ordered Ba0.5Sr0.5Ca2PAs in I4mm, on the lattice of BaSrCa4P2Sb2; MS2; computed band gap: 1.54 eV
IrNi in I41/amd; HISS; computed band gap: 0.00 eV
ordered Ga0.625Al0.375P in Amm2, -3% uniaxial strain along [001], other dimensions held; HSE06; computed band gap: 2.01 eV
SeS in P1; HSE06+D3; computed band gap: 2.65 eV
SnCd3STe3 in P3m1, +1.6% biaxial strain in the (11-20) plane, other dimensions held; HSE06; computed band gap: 0.46 eV
Ga5AlAs4Sb2 in P3m1; LDA; computed band gap: 0.00 eV
In6AlAs7 in R3m; HSE06; computed band gap: 0.61 eV
Ti2PtSe6 in C2/m, at 4.5 GPa; r2SCAN+D3(BJ); computed band gap: 0.00 eV
ScC2 in C2/c; r2SCAN; computed band gap: 0.00 eV
FeCo2Ni2 in R3m, +0.75% biaxial strain in the (0001) plane; PBEsol; computed band gap: 0.00 eV
Li2BaPH in Cmcm; evGW0@r2SCAN; computed band gap: 2.37 eV
MgMoN2 in P63/mmc, +0.5% uniaxial strain along [11-20]; PBEsol0; computed band gap: 2.05 eV